{"formula": "van der Waals stack of 8 WS2 monolayers in AbA BcB CaC AbA BcB CaC AbA BcB registry", "case": "registry given bottom first, anions in caps", "xc": "HSE06 on r²SCAN+rVV10 geometries", "remark": "not checked against measurements", "calculated E_gap [eV]": 1.46}
{"formula": "yttrium-doped wurtzite Al0.75Sc0.25N (16.7% of cation sites)", "case": "(0001) thin film under +2% biaxial strain, one quasirandom Al28Sc12Y8N48 supercell", "xc": "HSE06 on r²SCAN+rVV10 geometries", "remark": "this method missed its lab check", "calculated E_gap (counting any defect levels) [eV]": 3.88}
{"formula": "Si-doped t-Hf0.5Zr0.5O2 (P42/nmc, 9.38% Si on cation sites)", "case": "fully relaxed, single Zr15Hf14Si3O64 SQS", "xc": "HSE06 on r²SCAN+rVV10 geometries", "remark": "not checked against measurements; the tetragonal cell is distorted, and is tetragonal only on average", "calculated E_gap (counting any defect levels) [eV]": 5.86}
{"formula": "perovskite-type SrTiO3", "case": "(001) film coherently strained to CaRuO3, space group I4cm", "xc": "HSE06 on r²SCAN+rVV10 geometries", "remark": "not checked against measurements", "calculated E_gap [eV]": 3.71}
{"formula": "perovskite SrHfO3 (1 V_Sr + 2 H_i, 8-f.u. supercell)", "case": "lowest-energy ordering sampled, stress-free Pm structure", "xc": "GGA-PBEsol", "remark": "not checked against measurements", "calculated E_gap [eV]": 3.91}
{"formula": "w-CdS with a 180° domain wall on (21-30)", "case": "stepped IDB* (a kink each 2½ cells), propagating through movement of those kinks, under -3% c-plane biaxial strain", "xc": "HSE06 on r²SCAN+rVV10 geometries", "remark": "not checked against measurements; small changes of the gap are unreliable", "calculated E_gap (of a single domain, on the supercell's k-mesh) [eV]": 2.11, "calculated E_gap (with the walls, on the supercell's k-mesh) [eV]": 2.15, "VBM energy measured from the VBM of a single domain [eV]": 0.02, "conduction band edge relative to a single domain's [eV]": 0.05}
{"formula": "anatase-phase TiO2 with 1 N substituted for O and 1 H inserted interstitially in a cell of 16 formula units", "case": "lowest-energy ordering sampled, stress-free Pm structure", "xc": "HSE06 on r²SCAN+rVV10 geometries", "remark": "not checked against measurements", "calculated E_gap [eV]": 3.40}
{"formula": "w-GaN with a 180° domain wall on (11-20)", "case": "armchair IDB, ε_11 = ε_22 = -1% (3 = polar axis)", "xc": "r²SCAN+rVV10", "remark": "not checked against measurements; small changes of the gap are unreliable", "calculated E_gap (of a single domain, on the supercell's k-mesh) [eV]": 2.41, "calculated E_gap (with the walls, on the supercell's k-mesh) [eV]": 2.49, "VBM energy measured from the VBM of a single domain [eV]": -0.02, "conduction band edge relative to a single domain's [eV]": 0.05}